Formula & Symmetry & System & Theory & Remark & Result & lab value \\
\hline
InN & F-43m & - & MACE-MPA-0 (machine-learned potential) & - & bulk modulus 112 GPa & InN (wurtzite, P63mc): bulk modulus 144 GPa (X-ray diffraction) \\
MgB2TiO6 & R-3 & - & DFT (PBEsol) & - & static dielectric constant 15.4 & - \\
CuAl2-type CrSb2 & I4/mcm & (101) surface, 8.6 Å film & DFT (r2SCAN) & doubtful: it includes the strain energy of another functional's geometry & surface energy 0.49 J/m² & - \\
In2SeS & R3m & neutral Se interstitial, 28-atom cell, from the pure elements & PET-OMat-S+D3(BJ) (machine-learned potential) & - & formation energy 1.41 eV & - \\
Zr$_2$SiGe (100) surface & No. 31 & t$_{film}$ = 9.6 Å & DFT (LDA) & doubtful: it includes the strain energy of another functional's geometry & surface energy 1.99 J/m² & - \\
α-cristobalite germania (100) surface & No. 92 & t$_{film}$ = 7.4 Å & PET-MAD-S 1.6+D3(BJ) (machine-learned potential) & - & surface energy 0.66 J/m² & - \\
Pb3Cd2Se5 & C2/m & (010) surface, 9.0 Å film & HSEsol & - & electron affinity 3.57 eV & - \\
monoclinic indium monoselenide & No. 12 & - & r²SCAN+D3(BJ) & - & volume 26.9 Å³ per atom & - \\